Computed values

- Ag2Cu3Al2 (C2/m), -3% uniaxial strain along [001], other dimensions held: DFT (PBEsol) lowest zone-center optical phonon frequency (negative if imaginary) 85.48 1/cm
- AlTiY2C (P4/mmm): hybrid DFT (HSE06) DOS near EF (about ±0.4 eV) 0.519 states/eV per atom
- cubic hafnium(IV) nitride, -1.5% axial strain in the [110] direction: PET-MAD-S 1.6 (machine-learned potential) (remark: without LO-TO splitting) maximum zone-center phonon frequency (no LO-TO splitting) 674 1/cm
- InCu2BS4 (I-4): PET-OMat-S (machine-learned potential) volume per atom 17.8 Å3/atom
- AlB2N2P (I-4m2), -3% axial strain in the [110] direction: sX-LDA calculated bandgap energy 1.59 eV
- K2AgIrCl6 (P-3m1), +0.5% uniaxial strain along [1-100]: Hartree-Fock lowest zone-center optical phonon frequency (negative if imaginary) -47.40 1/cm
- Li4SrSb2 (R-3m), +1.5% shear strain between [1-100] and [0001]: DFT (r2SCAN) lowest zone-center optical phonon frequency (negative if imaginary) 66.56 1/cm
- In3Al2P4Sb (Imm2), -0.8% uniaxial strain along [100]: SevenNet-0 (machine-learned potential) volume per atom 25.7 Å3/atom
- PbCs2Cl2At2 (I4/mmm), +2% [110] uniaxial strain, lateral dimensions fixed: DFT (PBEsol) static εr 12.6
- NaKS (P4/nmm): r²SCAN+D3(BJ)-ATM static εr 7.5
- SnGeSeTe (P21/m): optB86b-vdW volume per atom 27.9 Å3/atom
- Zn2Ni3Ba (P6/mmm): MACE-MPA-0 (machine-learned potential) lowest zone-center optical phonon frequency (negative if imaginary) 36.88 1/cm
- Be3HgS2Se2 (Pmm2), under biaxial strain of +1.6% in the (001) plane, other dimensions fixed: DFT (r2SCAN) calculated bandgap energy 1.82 eV
- Al4GaAs5 (I-4): PET-MAD-S 1.6 (machine-learned potential) (remark: without LO-TO splitting) maximum zone-center phonon frequency (no LO-TO splitting) 354 1/cm
- Ga3InP3Sb (P3m1): DFT (PBEsol) lowest zone-center optical phonon frequency (negative if imaginary) 40.68 1/cm
- MoTa3 (Cmcm), constrained to the V3Mo lattice: DFT (PBEsol) bulk resistivity at room temperature 5.7 μΩ cm
- AgRhW2 (I4/mmm): MACE-MPA-0 (machine-learned potential) volume per atom 15.6 Å3/atom
- In4Ag4Ti3Zr (P-43m): PET-MAD-S 1.6 (machine-learned potential) volume per atom 21.5 Å3/atom
- Mn4Zn3GaPb4 (Amm2): AM05 (remark: not the ground state; doubtful: it includes the strain energy of another functional's geometry) heat of formation 0.25 eV atom⁻¹
- GaTiB (P-6m2), under biaxial strain of +1% in the (0001) plane, other dimensions fixed: hybrid DFT (HSE06) calculated bandgap energy 0.00 eV
- NbRu3N4 (Pm-3m): DFT (LDA) DOS near EF (about ±0.2 eV) 1.054 states/eV per atom
- Ag2MgBa (R-3m): DFT (PBEsol) bulk elastic modulus 36 GPa
- MoTa2N3 (R32), +1% axial strain in the [0001] direction: HISS lowest zone-center optical phonon frequency (negative if imaginary) 176.5 1/cm
- ZnMgSi2Sb4 (I-4): DFT (r2SCAN) direction-averaged hole mass mh (harmonic mean) 0.147 m_e